Simulation summary

GeTiO4 (Cmmm) (on the lattice of GeSiO4) was studied in HSE06, where its calculated bandgap equals 3.24 eV. ZrS₃ (P2₁/m) (+1% uniaxial strain along [100]) was studied in rVV10, where its average volume per atom equals 21.5 Å^3/atom. Within PBEsol, Mg₃Ga₂O₆ (R3m) (-2.4% biaxial strain in the (0001) plane, other dimensions held) is found to have an E_strain of 15.72 meV atom⁻¹ and an average in-plane stress (σ_xx + σ_yy)/2 (tensile > 0) of -9.999 GPa. Within PET-OMat-S (machine-learned potential), Zn2AlBiO6 (R3) (-3% biaxial strain in the (11-20) plane, other dimensions held) is found to have an E_strain of 21.80 meV atom⁻¹ and an average in-plane stress (σ_xx + σ_yy)/2 (tensile > 0) of -10.96 GPa.